{"formula": "(101) surface of α-cristobalite SiO2 with a single-silanol density of 4.9 nm⁻²", "case": "O atom (in C2H7O3Si; bonded to H and O; accepting an H bond from O, donating an H bond to O) of the adsorbed product of the step O-SiHMe2* + O3 → O-SiMe2(OOOH)* (earlier: SiH2Me2 binds at O-H and loses H as H2), surface concentration Γ = 0.61 nm⁻²", "xc": "r2SCAN on r2SCAN+rVV10 geometries", "remark": "the product may have lower forms", "ground-state q_Bader(O) [e]": -0.64}
{"formula": "the aqueous cleavage of the Si-N bond of Si(OSiH3)3-NHSiH3 (a cluster model of silicon oxynitride) by OH⁻ with N(CH3)4⁺", "case": "3 further explicit waters, etchant at 1 mol/L, its parts already together, associative path", "xc": "LC-ωPBE-D3(BJ)/SMD//B3LYP-D4", "remark": "this method missed its lab check; the change with temperature is unreliable; ωB97M-V's Si-N barriers are far below those from measured etch rates", "log10 of the Eyring rate constant per bond (s⁻¹) at 80 °C and 1 M preassociated etchant": 5.1}
{"formula": "interstitial H in amorphous In2O3 (in cells of 150 atoms)", "case": "sample #1 (150 atoms), Fermi level at the CBM, relative to ½H2", "xc": "DFT-r2SCAN", "remark": "a learned potential made the glass; the activation energy is too high, to judge by measurements on In-Ga-Zn oxides", "formation energy of the most stable site plus percolation barrier for migration, charge +1 [eV]": -0.49}
{"formula": "monoclinic zirconia", "sg": "P2_1/c", "case": "manganese substituting for zirconium, net magnetization 4 μB (q = +1), 3 μB (q = 0)", "xc": "r2SCAN + one-dimensional multiphonon theory with HSE06 coupling", "remark": "the spin is unsure; the host also self-traps holes; from an extrapolated curve; such values missed their lab check badly, and real capture can be far faster", "direct multiphonon hole capture cross-section at 300 K, charge state 0 [cm²]": 5e-17}
{"formula": "tetragonal TiAl (titanium aluminide)", "sg": "P4/mmm", "case": "L1₀, (001)[100] shear, other stresses relaxed", "xc": "DFT-r2SCAN", "remark": "run without spin, though a magnetic state lies lower at the highest stress", "energy increase ΔE relative to the unsheared crystal at 1.4% shear strain [meV/atom]": 1.2, "energy increase ΔE relative to the unsheared crystal at 3.5% shear strain [meV/atom]": 7.6, "energy increase ΔE relative to the unsheared crystal at 7% shear strain [meV/atom]": 30.0, "energy increase ΔE relative to the unsheared crystal at 10.5% shear strain [meV/atom]": 65.8, "energy increase ΔE relative to the unsheared crystal at 14% shear strain [meV/atom]": 112.5, "energy increase ΔE relative to the unsheared crystal at 17.5% shear strain [meV/atom]": 165.8}
{"formula": "the gas-phase dissociative ionization e⁻ + MoCl5(py) → MoCl5⁺ + pyridine + 2 e⁻", "case": "py: pyridine", "xc": "PBE0-D3(BJ)//ωB97X-D3(BJ)", "remark": "not checked against measurements", "0 K thermochemical threshold energy [eV]": 10.29}
{"formula": "inward diffusion of B at the Si-terminated hexagonal MoSi2(10-11) surface", "case": "1.4 B atoms/nm², from its most stable site on the surface to that up to 2.15 Å deep", "xc": "BEEF-vdW on rescaled rev-vdW-DF2 geometries", "remark": "not checked against measurements", "ZPE-uncorrected overall barrier [eV]": 1.22}
{"formula": "Ruddlesden-Popper phase Ba4Ti3O10", "case": "(001) growth plane, -2% equibiaxial strain, Fmm2, ideal Ruddlesden–Popper axes a ≤ b", "xc": "DFT-PBEsol", "remark": "the same calculation in r2SCAN+rVV10 missed its lab check; functionals disagree on whether it's polar; the soft mode is very sensitive to the pseudopotentials; the cell is polar, so this may be a frozen ferroelectric's response; r2SCAN+rVV10 missed a lab check of how strain shifts anatase's soft mode", "frequency of the a-polarised soft phonon [cm-1]": 58, "soft phonon frequency for polarization along b [cm-1]": 58, "soft-mode wavenumber along c [cm-1]": 109, "Δε_soft/ε_ion along a": 0.38, "b-axis soft-mode contribution normalized to the b-axis ionic dielectric constant": 0.38, "soft-mode fraction of the ionic dielectric tensor component ε_ion,cc": 0.19}